Calculated properties

Within DFT (r2SCAN), Co2ScAs (Fm-3m) is found to have a density of 7.55 g/cm³, an energy above competing phases of 394 meV/atom, a cohesive energy of 4.47 eV/atom and a states at Fermi level of 0.13 per eV per atom.